Simulation summary

Q: What does r²SCAN give for Ba2Cu3O4Br2 in I4/mmm?
A: The shear modulus is 25 GPa and the tensile modulus is 65 GPa.

Task: estimate the r²SCAN result for ThCN in No. 12.
Answer: shear modulus 37 GPa and tensile modulus 99 GPa